Calculated properties

At the rev-vdW-DF2 level, CH3O on O-precovered Ru(0001) (9.8 O/nm²) (surface cell area 1.02 nm²) shows a minimum bond length from adsorbed-species oxygen to surface ruthenium of 2.13 angstrom, an intra-adsorbate C–H bond length of 1.10 angstrom and an intra-adsorbate C–O bond length of 1.44 angstrom.